DFT results

Task: estimate the HSE06 hybrid DFT result for Cd7ZnTe8 in P3m1.
Answer: calculated bandgap energy 1.55 eV

Task: estimate the PET-OMAD-S (machine-learned potential) result for Cd6ZnS2Se5 in R3m.
Answer: incompressibility 54 GPa

Q: What does r2SCAN meta-GGA give for chalcopyrite MgSnP2 (under uniaxial strain of +3.6% in the [110] direction)?
A: The calculated bandgap energy is 1.63 eV.

Q: What does CHGNet 0.3.0 (machine-learned potential) give for CdSnS2 in C2/m (-1.2% isotropic strain within the (001) plane) (remark: without LO-TO splitting)?
A: The maximum zone-center phonon frequency (no LO-TO splitting) is 194 cm-1.

Task: estimate the r2SCAN meta-GGA result for Hf2RhZn in Fm-3m.
Answer: D(E) averaged from about 0.2 eV below to about 0.2 eV above E_F 0.809 states/eV per atom and average band velocity magnitude at E_F 4.076 10⁵ m/s

Q: What does r2SCAN meta-GGA give for BaBeAsH in P3m1?
A: The harmonic mean of the directional hole effective masses is 0.936 m_e.

Task: estimate the r2SCAN meta-GGA result for CaRu2As2 in I4/mmm.
Answer: atomic volume 18.1 Å3/atom

Task: estimate the DFT-LDA result for IrCuPt4 in I422.
Answer: D(E) averaged from about 0.2 eV below to about 0.2 eV above E_F 1.222 states/eV per atom